First-principles data

## Y3AlN2 (P6_3/mmc)
r²SCAN results
net magnetization: 0.0 Bohr magnetons per atom

## weberite Mn2Sb2O7
r2SCAN+U results
remark: the magnetic order is undecided
net magnetization: 0.0 Bohr magnetons per atom

## tapiolite-(Mn) (MnTa2O6)
r2SCAN+U results
net magnetization: 0.0 Bohr magnetons per atom

## CsGaGe28P4 (F-43m)
HSE06 results
net magnetization: 0.0 Bohr magnetons per atom

## TlTaWO6 (Ima2)
r²SCAN results
net magnetization: 0.0 Bohr magnetons per atom

## SnSiO4 (P21)
r²SCAN results
net magnetization: 0.0 Bohr magnetons per atom

## K2Cd2W2Te4Br3Cl3 (P-1)
r2SCAN+rVV10 results
net magnetization: 0.0 Bohr magnetons per atom

## Ni2TeS3 (P2_1)
r2SCAN+rVV10 results
net magnetization: 0.0 Bohr magnetons per atom

## Hf2Zr2Os2PdPtSb4 (C2)
r²SCAN results
net magnetization: 0.0 Bohr magnetons per atom

## Ac2O2Te5 (Cmcm)
rev-vdW-DF2 results
net magnetization: 0.0 Bohr magnetons per atom

## Ag8BrCl (Amm2)
r²SCAN results
net magnetization: 0.0 Bohr magnetons per atom

## pyrochlore Gd2Mn2O7
r²SCAN results
net magnetization: 1.8 Bohr magnetons per atom

## Li3MgHf8Zr4N16 (P4/mmm)
r²SCAN results
net magnetization: 0.0 Bohr magnetons per atom

## YCuZnAs2 (P3m1)
HSE06 results
net magnetization: 0.0 Bohr magnetons per atom

## FeRhO3 (R-3)
r2SCAN+U results
net magnetization: 0.0 Bohr magnetons per atom

## CoSn6IrF6 (R-3)
r2SCAN+rVV10 results
net magnetization: 0.0 Bohr magnetons per atom